1. α-PdCl2(110) surface, reaction Pd* + 2 Cl* + 2 Hacac(g) → Pd vacancy + Pd(acac)2(g) + 2 HCl(g) at a top Pd atom (originally bonded to 4 Cl), cell area 1.55 nm²: rev-vdW-DF2//r2SCAN+rVV10 (remark: r2SCAN+rVV10 missed its lab check on which materials etch) overall reaction energy per atom removed 3.31 eV
2. GaF3(01-12) with one added GaF3 unit, reaction Ga* + 3 F* + 2 Ga(NMe2)3(g) → 3 GaF(NMe2)2(g) at the added Ga atom (originally bonded to 6 F), cell area 2.01 nm²: r2SCAN+rVV10 (remark: this method missed its lab check on which materials etch) overall reaction energy per atom removed 2.30 eV